Computed values

Within DFT-PBEsol, C15 ZrFe2 (Fd-3m) is found to have a density of states within about 0.4 eV of the Fermi level of 0.963 states/eV per atom, a spin polarisation near the Fermi level of -15.49 % and a largest spin moment on one atom of 1.710 μB. In the lab, it shows an ordered moment of 1.56 μB (MgCu2 type, for Fe).
Within DFT-PBEsol, PtAu (P4/mmm) (superlattice, 1/1 stacking) is found to have a Drude plasma energy (mean over directions) of 6.686 eV, a Drude plasma energy (in the basal plane) of 6.866 eV, a Drude plasma energy (along c) of 6.311 eV, a resistivity times mean free path, ρλ (mean over directions) of 7.632 10⁻¹⁶ Ω m², a resistivity times mean free path, ρλ (in the basal plane) of 7.042 10⁻¹⁶ Ω m² and a resistivity times mean free path, ρλ (along c) of 9.168 10⁻¹⁶ Ω m².
Within DFT (LDA), a 2D slab of HfSSe (remark: doubtful) is found to have an electron affinity of 5.30 eV.
A sheet of CoTe2 was studied in rev-vdW-DF2, where its work function equals 5.11 eV.
Within DFT-PBE, cubic LaAlO3 (remark: doubtful: it includes the strain energy of another functional's geometry) is found to have an energy of formation of -3.26 eV/atom. In experiments on LaAlO3 (perovskite, R-3c), the formation enthalpy is -1801.6 kJ/mol, or -3.7345 eV/atom (298 K).
Within DFT-PBEsol, ordered Cd0.5Zn0.5Te (P3m1) is found to have a volume of 31.1 Å³/atom.
Within PET-OMAD-S (machine-learned potential), Pd2SiGe (Pmc21) (3 + 3 superlattice) is found to have an energy of formation of -0.57 eV/atom.
Au2Ni2Pd2InGe (P3m1) (1 + 1 superlattice) was studied in AM05 (remark: doubtful), where its density of states within about 0.4 eV of the Fermi level equals 0.778 states/eV per atom.
PtNiSiGe (P21) (superlattice, 2/2 stacking) was studied in DFT-PBE, where its density of states within about 0.4 eV of the Fermi level equals 0.313 states/eV per atom.
Within SevenNet-0 (machine-learned potential), CdMnS2 (P3m1) is found to have an energy of formation of -0.59 eV/atom.
Within PBE+D3, a sheet of GaS (two layers, parallel, S over S) is found to have an electron affinity of 3.89 eV.
Within DFT (LDA), ZrWSn2Se8 (C2/m) is found to have a density of states within about 0.4 eV of the Fermi level of 0.445 states/eV per atom.
Within DFT-PBEsol, Hf3ZrSiCN2 (Pm) (superlattice, 1/1 stacking) is found to have a density of 10.74 g/cm³, a mean distance to the nearest neighbour of 2.310 Å, a lattice constant a of 5.839 Å, a lattice constant b of 3.309 Å, a lattice constant c of 5.891 Å and a β of the conventional cell of 109.3 °.
CsO (Immm) was studied in DFT-PBEsol, where its mean electron mass equals 0.56 m_e.
BaCaNb2O6 (Amm2) was studied in DFT-PBE, where its volume equals 13.6 Å³/atom.
A sheet of ZrSSe (two layers, turned 180°, S over Se) was studied in DFT (LDA) (remark: doubtful), where its ionization energy equals 5.95 eV.
A 2D slab of InScSTe2 was studied in PBE+D2 (remark: doubtful), where its electron affinity equals 4.64 eV.
Within DFT-PBEsol, NbCr2RuC2 (P4mm) is found to have a net moment of 0.10 μB/atom.
Within DFT-PBE, Cd2Zn2S3Te (Pmm2) (remark: doubtful) is found to have a hole mass (harmonic mean over directions) of 0.517 m_e.
TaAs2 (C2/m) was studied in DFT (LDA) (remark: doubtful: it includes the strain energy of another functional's geometry), where its energy of formation equals -0.51 eV/atom.
Within PBEsol+D3(BJ), a sheet of LaLuGeI2 (two layers, parallel, I over I) (remark: doubtful: the smearing may have much effect on the result) is found to have an ionization energy of 4.44 eV.
A 2D slab of Cd2PCl (two monolayers stacked with a 180° twist, cadmium above cadmium) was studied in hybrid DFT (HSE06) (remark: doubtful), where its electron affinity equals 4.54 eV.
Al3Ga3P2As2Sb2 (Pc) (superlattice, 2/2 stacking) was studied in DFT-PBEsol, where its energy of formation equals -0.29 eV/atom.
Within DFT (LDA), Ni (Fm-3m) is found to have a net moment of 0.59 μB/atom. In experiments on it, the saturation moment per atom is 0.6 μB (fcc).
Within PET-OMat-S (machine-learned potential), FeCo3 (Pmm2) is found to have an energy of formation of 0.03 eV/atom.
A 2D slab of MoSeTe (2L, θ = 180°, Te atop Mo) was studied in rev-vdW-DF2, where its calculated smallest direct gap equals 0.719 eV.
Within DFT-PBEsol, TiSnSe4 (I-4) (superlattice, 1/1 stacking) is found to have a density of 4.758 g/cm³, a mean distance to the nearest neighbour of 2.420 Å, a lattice constant a of 5.638 Å, a lattice constant c of 10.60 Å, a mean distance from Sn to its 4 nearest neighbours of 2.561 Å and a mean distance from Ti to its 4 nearest neighbours of 2.392 Å.
A 2D slab of GaSe was studied in PBEsol+D3(BJ), where its calculated smallest direct gap equals 2.026 eV.
Within DFT-PBEsol, MgZnCd2Te4 (P-4m2) (superlattice, 1/1 stacking) is found to have a bulk modulus of 42 GPa.
Within PBE+D3(BJ), a sheet of CdF2 (two layers, parallel, F over a deeper F) is found to have a binding energy of the two layers of 0.203 J/m².
Within MACE-MPA-0 (machine-learned potential), Ga2NP (R3m) is found to have a volume of 16.2 Å³/atom.
TiMoGe2 (P-6m2) was studied in DFT (r2SCAN), where its density of states within about 0.4 eV of the Fermi level equals 0.585 states/eV per atom.